First-principles data

TiSi$_{3}$C$_{4}$ (P$\bar{4}$m2, tetragonal)
functional: GFN1-xTB (tight binding)
bulk modulus: 185 GPa

TaMoIr$_{2}$ (Cmmm, orthorhombic)
functional: DFT-PBEsol
bulk modulus: 318 GPa

BaSrB$_{2}$S$_{5}$ (P1, triclinic)
functional: SevenNet-0 (machine-learned potential)
bulk modulus: 20 GPa

Cs$_{4}$Au$_{2}$BiSb (Amm2, orthorhombic)
functional: DFT-PBEsol
bulk modulus: 13 GPa

Al$_{2}$TaC$_{3}$ (P$\bar{3}$m1, trigonal)
functional: PET-OMat-S (machine-learned potential)
bulk modulus: 213 GPa

YZn2GaAl (Imm2)
functional: DFT-PBEsol
bulk modulus: 89 GPa

BaSrSn$_{2}$S$_{6}$ (Amm2, orthorhombic)
functional: DFT-PBEsol
bulk modulus: 58 GPa

Cd$_{2}$Mg$_{2}$HgZnS$_{6}$ (Cm, monoclinic)
functional: SevenNet-0 (machine-learned potential)
bulk modulus: 53 GPa

AgZn$_{4}$ (C2/m, monoclinic)
functional: PET-MAD-S 1.6 (machine-learned potential)
bulk modulus: 84 GPa

Cd$_{5}$MgS$_{4}$Se$_{2}$ (Pmm2, orthorhombic)
functional: DFT-PBEsol
bulk modulus: 57 GPa

CdLa$_{2}$ (Cmcm, orthorhombic)
functional: DFT-r2SCAN
bulk modulus: 37 GPa

TiCoCuIn (F$\bar{4}$3m, cubic)
functional: DFT-HSE06
bulk modulus: 156 GPa

Ga$_{2}$Al$_{3}$P$_{2}$Sb$_{3}$ (R3m, rhombohedral)
functional: PET-MAD-S 1.6 (machine-learned potential)
bulk modulus: 61 GPa

Lu$_{2}$ZrO$_{5}$ (C2/c, monoclinic)
functional: SevenNet-l3i5 (machine-learned potential)
bulk modulus: 156 GPa

CaSn$_{2}$Te$_{3}$ (P$\bar{3}$m1, trigonal)
functional: PET-MAD-S 1.6 (machine-learned potential)
bulk modulus: 39 GPa

Hg$_{5}$SSe$_{3}$Te (Imm2, orthorhombic)
functional: PET-OMat-S (machine-learned potential)
bulk modulus: 40 GPa

Fe$_{2}$NiPd (Cmmm, orthorhombic)
functional: EAM (force field)
bulk modulus: 149 GPa

InGa$_{3}$P$_{2}$As$_{2}$ (P$\bar{4}$m2, tetragonal)
functional: DFT-PBEsol
bulk modulus: 72 GPa

B2 AlIr
functional: PET-OMAD-S (machine-learned potential)
bulk modulus: 227 GPa

MgPdAgIn (F-43m)
functional: MACE-MPA-0 (machine-learned potential)
bulk modulus: 84 GPa

RhNi$_{2}$Zn$_{3}$ (P4/mmm, tetragonal)
functional: DFT-PBEsol
bulk modulus: 181 GPa

CsKH$_{2}$ (R3m, rhombohedral)
functional: DFT-PBEsol
bulk modulus: 12 GPa

MgPt$_{2}$Al (P4/mmm, tetragonal)
functional: MACE-MPA-0 (machine-learned potential)
bulk modulus: 139 GPa

K3GaP2O8 (C2/m)
functional: MACE-MPA-0 (machine-learned potential)
bulk modulus: 66 GPa